DFT (r2SCAN) run on CoNi6Cu (space group #123) finished: ΔEf = 0.02 eV atom⁻¹
r2SCAN+rVV10 run on La6CuSe5 (space group #12) finished: position of the reflectivity dip = 530 nm, reflectivity at the bottom of the spectral dip = 13 %
hybrid DFT (HSE06) run on Lu2MgCrO6 (space group #2) finished: calculated minimum direct band gap = 2.71 eV
r2SCAN+rVV10 run on K3Na2SiP3 (space group #64) finished: zz component of the Si electric-field-gradient tensor in its principal axis system = 1.42 ×10²¹ V/m², asymmetry parameter of the electric field gradient at Si = 0.93